Crystal, Space group, Theory, Hyperbolic window width [eV], ⟨ε_2^inter⟩ (800–2500 nm)
Rh7Ir2, "P-31m, #162", r2SCAN meta-GGA, 0.00, 67
HfZr3Pd4, "Pm, #6", r2SCAN meta-GGA, 0.00, 39
La2Rh4AuGe3, "P-4m2, #115", r2SCAN meta-GGA, 0.00, 38
Ag2Zn2Ga, "P4/mbm, #127", r2SCAN meta-GGA, 0.00, 71
Mg5In6, "P-1, #2", r2SCAN meta-GGA, 0.00, 31
Hf3AsN, "Cmcm, #63", r2SCAN meta-GGA, 0.00, 35
Au2In2Ga, P21/m, r2SCAN meta-GGA, 0.00, 45
Hf2NbAl, "P4/mmm, #123", r2SCAN meta-GGA, 0.00, 39